First-principles data

## CaO in the rock-salt structure with Ba occupying 4 of the 16 Ca sites in the cell, one special quasirandom structure, stress-free, space group P1, pseudo-cubic axes ordered a ≤ b ≤ c
LDA results
remark: the same calculation in PBEsol on the r2SCAN+rVV10 structure missed its lab check
electronic contribution to the permittivity along a: 4.20
high-frequency dielectric constant along b: 4.07
electronic (ion-clamped) permittivity along c: 4.07

## a-Si₃N₄ slab carrying 4.3 F and 4.3 NH per nm² of surface, etch step (*N)3SiF + H(g) → (*N)2SiF• + *NH (H• breaking the Si-N back bond, from the N side), site Si initially bonded to F (1.58 Å), N (1.73 Å), N (1.77 Å) and N (1.80 Å), breaking the 1.73 Å bond, 1.16 nm² cell
r2SCAN+rVV10 results
remark: not checked against measurements; one patch of a glass that a learned potential made; one site of one small amorphous model; the surface is metastable, as it has a lower form
E_ads of the reactant (negative if bound): -0.17 eV
energy change on forming the product from the separated reactants at the most favourable site identified: -1.05 eV

## single Sn atom adsorbed at the B step edge (triangular microfacet) of Ru(0001)
transition-state theory on PBEsol results
remark: the same calculation in r2SCAN+rVV10 missed its lab check on barriers; only a scale, as the barrier is under 3 kT
terrace diffusion hop rate per path at 250 °C: 8.3e+10 s⁻¹
terrace diffusion hop rate per path at 400 °C: 1.6e+11 s⁻¹

## wurtzite AlN (P6₃mc), silicon interstitial (Siᵢ), q = +4
r2SCAN + T-matrix results
remark: not checked against measurements; the defect's scattering is probably a little low; a charged defect's resonance can depend on the cell's size; rough, as an atom is too loosely held to be harmonic
lowest-lying phonon scattering resonance frequency, phase-shift derived, sharp or broad: 1.9 THz

## zircon-type ZrSiO₄, aluminum–fluorine complex (Al_Si–F_O), most favourable atomic arrangement for each defect charge
HSEsol results
remark: the supercell may bias an open shell's anisotropy; not checked against measurements
slope of defect formation energy vs. (001) biaxial tensile strain, charge state -1, Fermi level at VBM: -128 meV/%
strain derivative of the defect formation energy for uniaxial stress along [100] (tensile strain positive), charge state -1, E_F at the VBM, minimum over defect orientations: -79 meV/%
strain coefficient of the formation energy (tension positive) for uniaxial loading along [100] with free lateral relaxation, most positive over orientations, charge -1, Fermi level at E_V: -43 meV/%

## a-In-Zn-O (cation ratio In:Zn = 2:1), O atom (bonded to 3 In and 1 Zn; 3.50 Å from the defect) at interstitial H (charge +1; as a hydroxyl; nearest metals In at 2.6 Å, In at 2.7 Å, In at 2.8 Å, In at 2.9 Å and In at 3.0 Å)
HSE06 on r2SCAN geometries results
remark: such values missed their lab check; a learned potential made the glass
¹⁷O quadrupole coupling constant (C_Q): 1.51 MHz

## OH-terminated amorphous SiO₂ (4.1 OH nm⁻²), band of the rock of CH3 bonded to C (mixed with the N-C stretch of CH2 bonded to C and N; C-C stretch of CH3 bonded to C; the 2nd highest in wavenumber of 3 such; one mode per cell) at the reacting site before the step O-H* + O-Hf(NEtMe)3* → (O)2Hf(NEtMe)2* + HNEtMe (earlier: Hf(NEtMe)4 binds at O-H and loses NEtMe as HNEtMe), computational cell 1.5 nm² in area
r2SCAN+rVV10 results
remark: such values missed their lab check in r2SCAN+rVV10; one small patch, and a learned potential made the glass
harmonic frequency ω: 899 cm-1
harmonic band position after H → D exchange: 733 cm-1

## interstitial O near the interface of amorphous SiO₂ on amorphous InGaZnO₄ (model 2), at a depth of 4.0 Å in amorphous InGaZnO₄ from interface 2, first shell of 2 In + 1 Zn for defect charge +2 and 2 In + 1 Zn for -2
HSE06 results
remark: one site in one model; the glass itself may hold the carrier; the defect moves or rebonds away from this site; this method missed its lab check
thermodynamic transition level ε(+2/+1) relative to the valence band maximum of amorphous InGaZnO₄: 0.43 eV
E_C − E_t (+2/+1, a-InGaZnO₄): 2.19 eV
thermodynamic transition level ε(+2/+1) relative to the valence band maximum of amorphous SiO₂: 1.16 eV
E_C − E_t (+2/+1, a-SiO₂): 6.31 eV

## MoP (P6̄m2), niobium interstitial (Nbᵢ)
PBEsol on r2SCAN geometries results
remark: not checked against measurements; it pushes an atom of Mo off its site
solution energy of Nb relative to bulk Nb: 6.79 eV

## monoclinic HfO2 (P21/c), Sr on Hf's site next to a vacancy of O, on the O site with 3 Hf neighbours at a mean 2.08 Å, net spin 0 μB at charge +2 and 1 μB at charge +1, in a metastable form at charge +1
HISS results
remark: one charge is never the lowest (negative U); the host also self-traps holes; such values missed their lab check
emission linewidth at 0 K for hole capture by the +1 charge state: 0.54 eV

## H-covered Si(001)-2×1, band of the bend of SiH bonded to two Si and Sn (the lower in wavenumber of 2 such; one mode per cell) at the reacting site before the step H* + H* → H2(g) (at neighbouring atoms of two dimers in one row (Si-H and Sn-H)), 2.4 nm² cell
r2SCAN+rVV10 results
remark: not checked against measurements
IR intensity per cell with the field normal to the surface: 0.1 km/mol

## zinc-blende GaAs (F-43m), interstitial Mn, in the lowest form on its migration path
r2SCAN results
remark: a rival form or path lies close; this method missed its lab check
ΔV_rel (q = +1, E_F = E_V): 16.6 Å3
ΔV_rel (q = +1, E_F = E_C): 34.4 Å3

## cubic Y₂O₃, aluminum–silicon complex (Al_Y–Si_Y), charge +1, C1 symmetry, local vibrational mode: the 2nd highest of 5, mainly a stretch of O-Si
PBEsol at r2SCAN's lattice results
remark: its lab check passed, but had no case like this
harmonic frequency ω: 752 cm-1

## near-interface As dangling bond with two As-Ga back bonds in Al₂O₃/As-terminated GaAs(001), 0.7 Å into the GaAs from interface 1, the upper As-terminated (001) face of GaAs against Al2O3, total charge 0, reaction: As-H + H′2 → As-H′ + HH′
r2SCAN+rVV10 results
remark: one path at one site in one model; an end point may not be fully relaxed; more than one step, with one saddle converged; not checked against measurements
activation barrier in the forward direction: 1.03 eV

## rutile SnO₂, aluminum–niobium complex (Al_Sn–Nb_Sn), most favourable atomic arrangement for each defect charge
DD-r2SCAN results
remark: the supercell may bias an open shell's anisotropy; not checked against measurements
lowest eigenvalue of the elastic dipole tensor in charge state +1, with the Fermi level at the VBM (positive for lattice expansion): -17.6 eV
intermediate principal value of the elastic dipole tensor (positive = expansive) for charge state +1, Fermi level at the VBM: -16.8 eV
largest principal elastic dipole component, q = +1, Fermi level referenced to and set at the VBM (positive sign for lattice dilation): -3.1 eV

## amorphous In-Ga-Zn-O (In:Ga:Zn = 3:1:2), In atom (with a share of the trapped electrons; neighbours O at 2.23, 2.34, 2.36 and 2.60 Å; nearest metal In at 3.09 Å; 1.5 Å from the defect) at an O vacancy with one H 4.4 Å away (charge -1; as H on metal; the missing O was bonded to 3 In; the metals nearest to the vacant site are In at 1.5 Å, In at 2.2 Å, Ga at 2.5 Å, In at 2.7 Å and In at 3.5 Å)
LAK ΔSCF on r2SCAN geometries results
remark: not checked against measurements; a learned potential made the glass; it may ionize in a larger cell; metals trap two of the electrons, and in HSE06 such forms are almost never as stable as charge +1; includes a lasting rearrangement of the glass; without the cell's charged background, about 0.2 eV higher per unit of positive charge
E_B(In 3d) − ⟨E_B(In 3d, defect-free film)⟩: -0.26 eV